DFT results

AuAg5 (space group P-62m), (10-10) surface, 8.6 Å film by GAM (remark: doubtful) -> work function φ 4.05 eV
SrAg4Ge2 (space group Cmmm), (1 0 0) surface plane, slab thickness = 11.0 Å by HISS -> work function φ 3.94 eV
Sc3Pd2Zn (space group P4/mmm), (1 1 0) surface plane, slab thickness = 9.3 Å by r2SCAN+SOC -> work function φ 3.61 eV
Cu8In (space group I4/mmm), (1 0 0) surface plane, slab thickness = 15.5 Å by HSE06 hybrid DFT -> work function φ 4.20 eV
MgYPt2, (110) film, about 7 Å thick, with Al for the outermost Mg by DFT (PBEsol) (remark: doubtful) -> work function φ 3.77 eV
La3B4 (space group Immm), (100) surface, 7.9 Å film by AM05 -> work function φ 1.99 eV
Zr6PdSe2 (space group P-62m), (10-10) surface plane, slab thickness = 6.4 Å by r2SCAN meta-GGA -> work function φ 3.61 eV
vanadium tetraphosphide (space group C2/m), (0 0 1) surface plane, slab thickness = 4.9 Å by r2SCAN-L -> work function φ 5.37 eV
ScCr2Te4 (space group C2/m), (0 0 1) surface plane, slab thickness = 6.1 Å by TASK (remark: doubtful) -> work function φ 5.24 eV
Ta3Mo (space group C2/m), (1 0 0) surface plane, slab thickness = 13.8 Å by DFT (PBEsol) -> work function φ 4.79 eV
LuHCl (space group R-3m), nanosheet, 3L by r2SCAN+D3(BJ) (remark: doubtful) -> work function φ 3.04 eV
Ca3Mg3In2Ga (space group P-62m), (10-10) surface, 20.6 Å film by DFT (PBEsol) -> work function φ 3.21 eV
TiNbAl (space group P63/mmc), (10-10) surface plane, slab thickness = 7.9 Å by DFT (PBEsol) -> work function φ 4.02 eV
Ti5In2Sn (space group I4/mmm), (1 0 0) surface plane, slab thickness = 8.3 Å by r2SCAN meta-GGA -> work function φ 4.22 eV
Zr6PtPd (space group I4/mmm), (100) surface, 11.7 Å film by HSE12s -> work function φ 3.78 eV
Ta8Ru (space group I4/mmm), (1 0 0) surface plane, slab thickness = 9.7 Å by HSE06 hybrid DFT -> work function φ 3.90 eV
TaW2SnS8, Cl incorporated on the S sublattice (Cl_{S}) (next to 3 W) in a sheet, 1 in every 32 substituted by r2SCAN+SOC (remark: doubtful) -> work function φ 5.92 eV
Ni2CuIn2 (space group P3m1), (11-20) surface, 6.3 Å film by r2SCAN+rVV10 -> work function φ 4.62 eV
CoSeS (space group P3m1), nanosheet, 2L by r2SCAN meta-GGA (remark: doubtful) -> work function φ 5.58 eV
RuRh2NiAl4 (space group P4mm), (1 1 0) surface plane, slab thickness = 10.5 Å by DFT (PBEsol) -> work function φ 4.88 eV
Zr2Ge, film with its surfaces parallel to the (100) planes, thickness ~10 Å, Ti replacing the outermost Zr atoms by HSE06 hybrid DFT (remark: doubtful) -> work function φ 3.77 eV
Ag8Ge (space group I4/mmm), (1 0 0) surface plane, slab thickness = 4.3 Å by DFT (PBEsol) -> work function φ 4.26 eV
L12 TaIr3 (space group Pm-3m), (3 1 1) surface plane, slab thickness = 5.9 Å by DFT-LDA -> work function φ 4.43 eV
L12 USn3, (1 1 1) surface plane, slab thickness = 7.9 Å by HSE06 hybrid DFT (remark: not the ground state; doubtful) -> work function φ 3.85 eV